At the HSE06 ΔSCF on r2SCAN geometries level, an In atom (with a share of the trapped electrons; neighbours O at 2.09, 2.15, 2.21 and 2.34 Å; nearest metal Zn at 2.93 Å; 2.01 Å from the defect) at an O vacancy (charge 0; the missing O was bonded to 4 In; nearest metals In at 2.0 Å, In at 2.0 Å, In at 2.5 Å, In at 2.6 Å and In at 3.3 Å) in amorphous In-Zn mixed oxide with a molar In-to-Zn ratio of 2:1 (remark: not checked against measurements; a learned potential made the glass; it may ionize in a larger cell; includes a lasting rearrangement of the glass) shows an In 3d chemical shift in binding energy, referenced to the average of all In sites in the defect-free film of -0.89 eV.

According to HSE06, the zirconium–yttrium complex (Zr_Hf–Y_Hf) in orthorhombic HfO2 (hafnium oxide) (Pca21) (charge +1, spin 1, about C1 symmetry, nucleus: Y with 7 O at 2.14 to 2.42 Å, part of the defect, 4.63 Å from the atom with the most spin) (remark: the electron may be partly the host's own; the isotropic part lacks core polarization) has a ⁸⁹Y isotropic hyperfine coupling constant of -1.05 MHz and a ⁸⁹Y dipolar hyperfine coupling constant T (A∥ = A_iso + 2T) of -0.64 MHz.

At the harmonic transition-state theory on rev-vdW-DF2 level, the reaction AlH3(N(CH3)3)* → AlH2(N(CH3)3)* + H* on Al-terminated Al3Ti(110) precovered with 7.1 CH3 per nm² (1.4 nm² cell) (remark: this method missed its lab check on clean surfaces' barriers; the layer has a lower arrangement that the search missed; the layer rearranges into a higher form than its reference, and a lower one may exist; the search may have missed a lower arrangement of the layer; the layer is metastable; may be too fast, as any rise to the separated fragments isn't counted) shows a base-10 logarithm of the reaction probability per incident gas molecule at 300 °C, if not blocked by the layer of -0.7.

At the r2SCAN molecular dynamics level, the recoil ejection of F from the surface of GaN(0001) with 75% of a monolayer of F, counted per top Ga atom (kick along the outward normal to the F atom, which has 1 F-Ga bond to the surface and is outermost, 1.05 nm² cell at 0 K) (remark: not checked against measurements) shows an estimated outward translational energy of the desorbed F atom after a recoil of 5.735 eV of 0.00 eV, an estimated outward translational energy of the desorbed F atom after a recoil of 6.05 eV of 0.31 eV and an estimated outward translational energy of the desorbed F atom after a recoil of 8.076 eV of 2.32 eV.